Calculated properties

GW (G0W0@PBE) predicts that SnHfO4 [I41/a] has a calculated direct gap Eg,dir of 4.625 eV.